First-principles data

## 4H-CSi in P6$_{3}$mc, H$_{\mathrm{i}}$ center, 4H polytype, charge state -1
PBEsol results
distance from H to Si (the nearest Si): 1.79 Å
stretching force constant between H and Si (the nearest Si): 0.6 eV/Å²
distance from H to Si (the 2nd to 4th nearest Si): 1.82 Å
stretching force constant between H and Si (the 2nd to 4th nearest Si): 0.2 eV/Å²
distance from H to C (the 6 nearest C): 2.23 Å
stretching force constant between H and C (the 6 nearest C): 3.0 eV/Å²

## zinc-blende GeSi in F-43m, interstitial H, ordered model, charge -1
PBEsol results
remark: from a small supercell, whose images affect the defect strongly
distance from H to Si (the nearest Si): 1.66 Å
stretching force constant between H and Si (the nearest Si): 3.9 eV/Å²
distance from H to Si (the 2nd to 4th nearest Si): 2.51 Å
stretching force constant between H and Si (the 2nd to 4th nearest Si): -0.6 eV/Å²
distance from H to Ge (the 3 nearest Ge): 2.72 Å
stretching force constant between H and Ge (the 3 nearest Ge): 0.9 eV/Å²

## diamond cubic Si in Fd$\bar{3}$m, H$_{\mathrm{i}}$ center, charge state -1
PBEsol results
remark: from a small supercell, whose images affect the defect strongly
distance from H to Si (the nearest Si): 1.79 Å
stretching force constant between H and Si (the nearest Si): 0.7 eV/Å²
distance from H to Si (the 2nd to 4th nearest Si): 2.44 Å
stretching force constant between H and Si (the 2nd to 4th nearest Si): -0.6 eV/Å²
distance from H to Si (the 5th to 7th nearest Si): 2.63 Å
stretching force constant between H and Si (the 5th to 7th nearest Si): 0.7 eV/Å²